First-principles data

formula & case & theory & remark & result \\
\hline
otherwise hydrogen-terminated Si(110) surface & reaction SiH2Cl2(g) → SiHCl2* + H* (dissociative adsorption; SiHCl2 goes to the Ge atom and H to the Si atom) at two bonded surface atoms (bare Si and bare Ge), 1.25 nm² surface cell & transition-state theory on RPBE//r2SCAN+rVV10 & r2SCAN+rVV10 missed its lab check on barriers & lg(r/s⁻¹) per free surface site, gas → TS, 1 Torr, 400 °C -5.2; lg(r/s⁻¹) per free surface site, gas → TS, 1 Torr, 600 °C -3.7; lg(r/s⁻¹) per free surface site, gas → TS, 1 Torr, 800 °C -2.8; lg(r/s⁻¹) per free surface site, gas → TS, 1 Torr, 1000 °C -2.1 \\
amorphous SiO$_2$ with a surface OH density of 4.1 nm⁻² & etch step (*O)Si(OH)3 + HCOOH(g) → *OH + Si(OCHO)(OH)3(g) (HCOOH breaking the last Si-O back bond; once the site has reacted with 2 H2O), surface Si with pre-reaction bonds to O of 1.61, 1.61, 1.63 and 1.65 Å, of which the 1.63 Å one breaks, lateral cell area 1.45 nm² & transition-state theory on HSE06-D3(BJ)//r2SCAN+rVV10 with a CCSD(T) cluster correction & r2SCAN+rVV10 missed its lab check on barriers; a higher saddle may lie on the way; one patch of a glass that a learned potential made; one site of one small amorphous model; the products lie above the transition state; the surface is metastable, as it has a lower form & common logarithm of the rate in s⁻¹ per empty site for crossing the barrier from the gas at 1 Torr and 250 °C -10.1; common logarithm of the rate in s⁻¹ per empty site for crossing the barrier from the gas at 1 Torr and 600 °C -6.1; log10 of the rate constant in s⁻¹ for passage from the adsorbed state through the TS at 25 °C -19.7; log10 of the rate constant in s⁻¹ for passage from the adsorbed state through the TS at 250 °C -6.3; log10 of the rate constant in s⁻¹ for passage from the adsorbed state through the TS at 600 °C 0.9 \\
Cl-terminated Si(111) with one Cl per top-layer Si atom & etch step Cl2(g) → Cl (held as an anion, near the surface but with no covalent bond to it) + Cl (on its neighbour Si and the site's own Si), with the surface's Si-Si (the named bond) parted (the first reaction of Cl2 near the Si-Si back bond of (*Si)2SiCl2; once the site has reacted with 1 Cl2), 1.15 nm² surface cell & transition-state theory on rev-vdW-DF2//r2SCAN+rVV10 & r2SCAN+rVV10 missed its lab check on barriers; an adsorbed atom starts beneath the surface; another bond may react more easily; includes the strain of a crowded layer & log10 of the pseudo-first-order rate constant in s⁻¹ per free site, from the gas at 1 Torr and 25 °C -13.9; log10 of the pseudo-first-order rate constant in s⁻¹ per free site, from the gas at 1 Torr and 250 °C -6.8; log10 of the pseudo-first-order rate constant in s⁻¹ per free site, from the gas at 1 Torr and 600 °C -2.9; lg(k/s⁻¹) at 25 °C, reactant already adsorbed -7.2; lg(k/s⁻¹) at 250 °C, reactant already adsorbed 1.0 \\
otherwise H-covered Ge(001)-2×1 & reaction SiH3Cl(g) → SiH3* + Cl* (dissociative adsorption) at the two atoms of one dimer (bare Ge and bare Ge), 2.56 nm² cell & transition-state theory on HSE06-D3(BJ)//r2SCAN+rVV10 with a ωB97M-V cluster correction & r2SCAN+rVV10 missed its lab check on barriers & lg(r/s⁻¹) per free surface site, gas → TS, 1 Torr, 300 °C 1.0; lg(r/s⁻¹) per free surface site, gas → TS, 1 Torr, 400 °C 1.2; lg(r/s⁻¹) per free surface site, gas → TS, 1 Torr, 500 °C 1.3; common logarithm of the rate constant in s⁻¹ for the adsorbed reactant to cross the barrier at 300 °C 7.3; common logarithm of the rate constant in s⁻¹ for the adsorbed reactant to cross the barrier at 400 °C 7.9; common logarithm of the rate constant in s⁻¹ for the adsorbed reactant to cross the barrier at 500 °C 8.4 \\
otherwise H-covered 4H-SiC(000-1) with bilayer steps & reaction SiCl3CH3(g) → SiCl2CH3* + Cl* (dissociative adsorption) at two neighbouring atoms of a step's edge (bare Si and bare Si), 2.62 nm² cell & transition-state theory on rev-vdW-DF2//r2SCAN+rVV10 & r2SCAN+rVV10 missed its lab check on barriers; a barrierless path may exist; a higher saddle may lie on the way; a spin crossing wasn't calculated; a structure isn't fully relaxed; its electronic state is in doubt & lg(r/s⁻¹) per free surface site, gas → TS, 1 Torr, 1100 °C 2.4; lg(r/s⁻¹) per free surface site, gas → TS, 1 Torr, 1350 °C 2.4; lg(r/s⁻¹) per free surface site, gas → TS, 1 Torr, 1600 °C 2.5; common logarithm of the rate constant in s⁻¹ for the adsorbed reactant to cross the barrier at 1100 °C 11.9 \\
F-covered amorphous HfO$_2$ (6.7 F atoms/nm²) & ligand transfer F* + AlCl(CH3)2 → CH3* + AlFCl(CH3), which hands CH3 to a top Hf atom (originally bonded to 5 F and 1 O), 1.19 nm² surface cell & transition-state theory on RPBE//r2SCAN+rVV10 & r2SCAN+rVV10 missed its lab check on barriers; one patch of a glass that a learned potential made; the barrier may be largely the molecule's release from another site; the products lie above the transition state; the surface is metastable, as it has a lower form & log10 of the pseudo-first-order rate constant in s⁻¹ per free site, from the gas at 1 Torr and 350 °C -6.0; lg(k/s⁻¹) at 150 °C, reactant already adsorbed -1.1; lg(k/s⁻¹) at 250 °C, reactant already adsorbed 1.4; lg(k/s⁻¹) at 350 °C, reactant already adsorbed 3.2 \\
fluorinated wurtzite ZnO (10$\bar{1}$0) surface with an F coverage of 11.9 nm⁻² & ligand transfer F* + SiHCl(CH3)2 → Cl* + SiHF(CH3)2, which hands Cl to a top Zn atom (originally bonded to 4 F and 1 O), 1.34 nm² surface cell & transition-state theory on rev-vdW-DF2//r2SCAN+rVV10 & r2SCAN+rVV10 missed its lab check on barriers; a lower path may exist; the surface is metastable, as it has a lower form & log10 of the pseudo-first-order rate constant in s⁻¹ per free site, from the gas at 1 Torr and 150 °C -1.2; log10 of the pseudo-first-order rate constant in s⁻¹ per free site, from the gas at 1 Torr and 250 °C -0.8; log10 of the pseudo-first-order rate constant in s⁻¹ per free site, from the gas at 1 Torr and 350 °C -0.5; lg(k/s⁻¹) at 150 °C, reactant already adsorbed 6.0; lg(k/s⁻¹) at 250 °C, reactant already adsorbed 7.2; lg(k/s⁻¹) at 350 °C, reactant already adsorbed 8.0 \\
amorphous InGaZnO$_4$ with 6.9 OH/nm² & reaction O-Zr(NMe2)3* + H2O → O-Zr(NMe2)2(OH)* + HNMe2 (co-reactant's ligand exchange; following O-H* + Zr(NMe2)4 → O-Zr(NMe2)3* + HNMe2; the grafted Zr is bonded to one O and one OH of the surface), 1.16 nm² surface cell & transition-state theory on HSE06-D3(BJ)//r2SCAN+rVV10 & r2SCAN+rVV10 missed its lab check on barriers; a higher saddle may lie on the way; a lower path may exist; one patch of a glass that a learned potential made & lg(r/s⁻¹) per free surface site, gas → TS, 1 Torr, 200 °C 4.8; lg(r/s⁻¹) per free surface site, gas → TS, 1 Torr, 300 °C 4.4; lg(r/s⁻¹) per free surface site, gas → TS, 1 Torr, 400 °C 4.1; common logarithm of the rate constant in s⁻¹ for the adsorbed reactant to cross the barrier at 100 °C 2.9; common logarithm of the rate constant in s⁻¹ for the adsorbed reactant to cross the barrier at 200 °C 5.0; common logarithm of the rate constant in s⁻¹ for the adsorbed reactant to cross the barrier at 300 °C 6.4 \\
H-passivated GaN(0001), except at the reaction site & reaction GaCl3(g) + NH2* → NH(GaCl2)* + HCl(g) (exchange with a surface group; the two bonds swap partners) at a surface Ga atom, 0.75 ML H coverage, H on an adjacent Ga, 1.05 nm² surface cell & transition-state theory on ωB97M-V//r2SCAN+rVV10 & not checked against measurements; the products lie above the transition state; the surface rearranged as it relaxed & lg(r/s⁻¹) per free surface site, gas → TS, 1 Torr, 900 °C 4.3; lg(r/s⁻¹) per free surface site, gas → TS, 1 Torr, 1100 °C 4.0; common logarithm of the rate constant in s⁻¹ for the adsorbed reactant to cross the barrier at 700 °C 3.7; common logarithm of the rate constant in s⁻¹ for the adsorbed reactant to cross the barrier at 900 °C 5.3; common logarithm of the rate constant in s⁻¹ for the adsorbed reactant to cross the barrier at 1100 °C 6.5 \\
clean Si$_{0.75}$Ge$_{0.25}$(001)-(2×1) & reaction PH3(g) → PH2* + H* (dissociative adsorption) at the two atoms of one dimer (bare Si and bare Si), 2.41 nm² surface cell & transition-state theory on RPBE//r2SCAN+rVV10 & r2SCAN+rVV10 missed its lab check on barriers; one random arrangement of the alloy & lg(r/s⁻¹) per free surface site, gas → TS, 1 Torr, 400 °C 1.8; lg(r/s⁻¹) per free surface site, gas → TS, 1 Torr, 600 °C 1.9; lg(r/s⁻¹) per free surface site, gas → TS, 1 Torr, 800 °C 2.1; lg(r/s⁻¹) per free surface site, gas → TS, 1 Torr, 1000 °C 2.2; common logarithm of the rate constant in s⁻¹ for the adsorbed reactant to cross the barrier at 400 °C 7.1; common logarithm of the rate constant in s⁻¹ for the adsorbed reactant to cross the barrier at 600 °C 8.4 \\
non-crystalline AlF$_3$ & ligand transfer F* + HCl → Cl* + HF, which hands Cl to a top Al atom (originally bonded to 5 F), 1.39 nm² surface cell & transition-state theory on r2SCAN+rVV10 & this method missed its lab check on barriers; a higher saddle may lie on the way; one site of one small amorphous model; the barrier may be largely the molecule's release from another site; the products lie above the transition state & log10 of the pseudo-first-order rate constant in s⁻¹ per free site, from the gas at 1 Torr and 150 °C 1.1; log10 of the pseudo-first-order rate constant in s⁻¹ per free site, from the gas at 1 Torr and 250 °C 1.4; log10 of the pseudo-first-order rate constant in s⁻¹ per free site, from the gas at 1 Torr and 350 °C 1.6; lg(k/s⁻¹) at 150 °C, reactant already adsorbed 2.1; lg(k/s⁻¹) at 250 °C, reactant already adsorbed 4.2; lg(k/s⁻¹) at 350 °C, reactant already adsorbed 5.6 \\